Within BLYP, Cu2SSe [P3m1] is found to have an atomic volume of 20.1 Å^3/atom.